Calculated properties

DFT (r2SCAN) gives CdAl3B4O12 in R32, rhombohedral a states at the Fermi level per eV per atom of its element (Cd 4d) of 0.038, a states at the Fermi level per eV per atom of its element (Al 3p) of 0.003, a states at the Fermi level per eV per atom of its element (B 2p) of 0.005 and a states at the Fermi level per eV per atom of its element (O 2p) of 0.20.
r2SCAN+rVV10 gives NpTl2I2Br4 in C2/m, monoclinic a mean electron effective mass of 13.00 electron masses.
r2SCAN+rVV10 gives In2EuP2 in P6_3/mmc, hexagonal a states at the Fermi level of 0.034 per eV per atom.
DFT (r2SCAN) predicts that AlRh6V in P4/mmm, tetragonal has a states at the Fermi level per eV per atom of its element (V 3d) of 0.71, a states at the Fermi level per eV per atom of its element (Rh 4d) of 0.65 and a states at the Fermi level per eV per atom of its element (Al 3p) of 0.077.
r2SCAN+rVV10 gives C4H10CaN8O6 in P-1, triclinic a shear modulus of 12.6 GPa, a Young's modulus of 33.5 GPa, a Poisson ratio of 0.33, a density of 1.95 g/cm³, a hydrostatic bulk modulus of 25.2 GPa and a universal anisotropy index of 13.
r2SCAN+rVV10 predicts that HfHSBr in R3m, rhombohedral has a formation energy of -1.36 eV per atom.
DFT (r2SCAN) predicts that Rh2IrIn4 in R-3m has a mean Bader charge (Rh) of -0.81 e, a mean Bader charge (Ir) of -0.93 e and a mean Bader charge (In) of 0.64 e.
DFT (r2SCAN) gives Pt2NiY3 in P2_1/m, monoclinic an elastic constant (C11) of 143 GPa, an elastic constant (C12) of 97.7 GPa, an elastic constant (C13) of 67.4 GPa, an elastic constant (C22) of 133 GPa, an elastic constant (C23) of 89.7 GPa and an elastic constant (C33) of 119 GPa.
DFT (r2SCAN) gives Rh5LaSi2 in Immm, orthorhombic a colour CIELAB (L*) of 80, a colour CIELAB (a*) of 0.00, a colour CIELAB (b*) of 2 and a colour CIELAB (C*) of 2.
DFT (r2SCAN) predicts that CaSr4Si3 in I4/mcm, tetragonal has a mean Bader basin volume (Sr) of 23.4 Å³, a mean Bader basin volume (Ca) of 16.8 Å³ and a mean Bader basin volume (Si) of 46.9 Å³.
DFT (r2SCAN) predicts that In5AgY3 in P-62m, hexagonal has a field gradient Vzz (Y) of -3.99 ×10²¹ V/m², a field gradient's asymmetry (Y) of 0.27, a field gradient Vzz (Ag) of -2.37 ×10²¹ V/m² and a field gradient's asymmetry (Ag) of 0.00.
DFT (r2SCAN) gives In2Ni4Sr3 in C2/m, monoclinic a plasma frequency of 3.47 eV, a rms Fermi velocity of 3.85 ×10⁵ m/s, a resistivity times mean free path of 17.0 ×10⁻¹⁶ Ω m², a lowest plasma frequency of 2.03 eV, a highest plasma frequency of 4.53 eV and a resistivity times mean free path along best axis of 11.1 ×10⁻¹⁶ Ω m².
DFT (r2SCAN) gives Mo2Cr in P-3m1 a colour CIELAB (L*) of 83, a colour CIELAB (a*) of 3, a colour CIELAB (b*) of 4 and a colour CIELAB (C*) of 5.
r2SCAN+U+rVV10 predicts that MnKBrCl2 in P4/mmm, tetragonal has an energy above hull of 40 meV/atom and a density of 3.05 g/cm³.
DFT (r2SCAN) gives Ca3AgGa3Sn2 in P-62m an absorption of a small sphere in water (400 to 700 nm) of 15 μm²/μm³ and an absorption of a small sphere in water (700 to 1350 nm) of 4.1 μm²/μm³.
DFT (r2SCAN) predicts that Nb13Ti3 in Amm2, orthorhombic has a formation energy of 0.02 eV per atom.
hybrid DFT (HSE06) predicts that LiPa2UO8 in F222 has a calculated band gap of 2.98 eV.
DFT (r2SCAN) gives AuCuSb3 in P-6c2, hexagonal a width of hyperbolic range of 0.00 eV and a mean interband ε2 from 800 to 2500 nm of 75.
r2SCAN+U predicts that Mn2TiF8 in C2/m has an elastic constant (C11) of 171 GPa, an elastic constant (C12) of 27.5 GPa, an elastic constant (C13) of 64.6 GPa, an elastic constant (C22) of 167 GPa, an elastic constant (C23) of 44.7 GPa and an elastic constant (C33) of 116 GPa.
DFT (r2SCAN) gives Mg23Nd6C in Fm-3m, cubic a bulk modulus of 42 GPa.
r2SCAN+U predicts that Ce4O3Cl4 in Pmm2 has a nearest neighbours (Ce–O) of 2.35 Å and a nearest neighbours (Ce–Cl) of 3.10 Å.
DFT (r2SCAN) gives MgGa8 in I4/mmm an interband ε2 (0.5 eV) of 313, an interband ε2 (0.75 eV) of 179, an interband ε2 (1 eV) of 97, an interband ε2 (1.25 eV) of 61, an interband ε2 (1.5 eV) of 46 and an interband ε2 (2 eV) of 19.
DFT (r2SCAN) predicts that YbZn11 in I41/amd has a states at the Fermi level per eV per atom of its element (Yb 5d) of 0.40, a states at the Fermi level per eV per atom of its element (Yb 4f) of 0.63 and a states at the Fermi level per eV per atom of its element (Zn 3d) of 0.004.
DFT (r2SCAN) gives Ga6Mg2La in Immm, orthorhombic a formation energy of -0.34 eV per atom.